Q: What does GLLB-SC give for ZrSnO4 (No. 119) (+1.6% isotropic strain within the (001) plane)?
A: The calculated band gap is 5.73 eV.